compound	symmetry	case	functional	remark	result
Cu	Fm-3m	Nb on Cu's site at the top of the slip by 1/2[1-10] on (110)	DFT-r2SCAN	-	Bader charge on Nb at the site closest to the fault plane 1.15 e; dNN(Nb), site closest to fault plane 2.444 Å; Bader charge on Nb in the bulk-like region far from the fault 1.10 e; shortest bond length of Nb in the bulk-like region away from the fault 2.586 Å; V_rel (far from the fault) 8.0 Å³
Al₃Sc	#221	substitutional Nb solute on the Al site at a coherent (111) twin boundary, twinned by reflection	r2SCAN (VASP)	-	Bader charge on Nb at the site closest to the fault plane -0.5 e; minimum Nb–Al separation for the site nearest the fault plane 2.797 Å; off-center displacement of Nb at the site closest to the fault plane 0.22 Å; Bader charge on Nb in the bulk-like region far from the fault -0.4 e; distance from Nb to its nearest Al neighbor in the bulk-like region far from the fault 2.826 Å; off-site shift Δr(Nb) at a site remote from the fault 0.00 Å
niobium interstitial in amorphous Ta₂N	-	starting positions at the largest voids, after relaxation, mean over sites	DFT-r2SCAN	a learned potential made the glass	Bader charge of Nb at its equilibrium site 0.85 e; Bader volume of Nb at its equilibrium site 15.0 Å³; magnetic moment of Nb at rest 0.0 Bohr magnetons; nearest-neighbour distance from Nb at its equilibrium position 2.17 Å
an extra Nb atom in amorphous TaN	-	relaxed from the largest voids, mean over sites	DFT-r2SCAN	a learned potential made the glass	Bader charge of Nb at its equilibrium site 1.39 e; Bader volume of Nb at its equilibrium site 13.7 Å³; magnetic moment of Nb at rest 0.0 Bohr magnetons; nearest-neighbour distance from Nb at its equilibrium position 2.08 Å
single Nb atom on freestanding 1H-MoS₂ monolayer with two adjacent S column vacancies (four S atoms missing)	-	at its adsorption site	r2SCAN+rVV10	-	net atomic charge of Nb from Bader analysis 0.92 e; Hirshfeld atomic spin moment, Nb 0.02 Bohr magnetons; total magnetisation 1 Bohr magnetons; shortest Nb–Mo interatomic distance 2.52 Å; shortest Nb–S interatomic distance 2.58 Å
RuAl	#221	Nb substituting for Ru at the (112) antiphase boundary, R = 1/2[11-1], after in-plane sliding away from the ideal structure	DFT-r2SCAN	-	Bader charge on Nb at the site closest to the fault plane 0.83 e; dNN(Nb), site closest to fault plane 2.491 Å; Bader charge on Nb in the bulk-like region far from the fault 0.80 e; shortest bond length of Nb in the bulk-like region away from the fault 2.737 Å; V_rel (far from the fault) 7.2 Å³
α-cristobalite SiO2(101) with 4.9 single silanols per nm²	-	Nb atom (bonded to 5 O, and to O of the surface) of intact adsorbed Nb(OEt)5, coverage 0.61 per nm²	r2SCAN on r2SCAN+rVV10 geometries	-	net Bader charge of the niobium atom in the ground state 2.82 e; atoms-in-molecules (AIM) charge on Nb with the core vacancy present and its charge counted 2.65 e; ΔN_Bader of the adsorbate (core-hole state minus ground state, overestimates charge transfer) 0.10
rutile SnO₂	#136	V_Sn–Nb_Sn pair, charge -3, atom: Nb with 6 O at 1.82 to 2.17 Å, part of the defect	DFT-r2SCAN	-	net Bader charge on Nb in the ground state 2.82 e
one Nb atom on free-standing pristine hexagonal bilayer SiO2	-	where it lands	r2SCAN+rVV10	-	net atomic charge of Nb from Bader analysis 0.10 e; Hirshfeld atomic spin moment, Nb 4.63 Bohr magnetons; total magnetisation 5 Bohr magnetons; shortest Nb–O interatomic distance 2.37 Å
Ir	#225	Nb substituting for Ir at the unstable stacking fault for 1/6[11-2] slip on (111)	DFT-r2SCAN	-	Bader charge on Nb at the site closest to the fault plane 1.62 e; dNN(Nb), site closest to fault plane 2.672 Å; Bader charge on Nb in the bulk-like region far from the fault 1.63 e; shortest bond length of Nb in the bulk-like region away from the fault 2.713 Å; V_rel (far from the fault) 2.8 Å³
niobium interstitial in amorphous Ru₅₀Ta₅₀	-	starting positions at the largest voids, after relaxation, mean over sites	DFT-r2SCAN	a learned potential made the glass	Nb Bader charge in the transition state for the lowest-barrier migration hop 0.79 e; Bader volume of Nb at the transition state of the easiest hop 14.4 Å³; magnetic moment on Nb at the transition state for the lowest-energy-barrier hop 0.0 Bohr magnetons; nearest-neighbor distance of Nb at the saddle point of the lowest-barrier hop 2.43 Å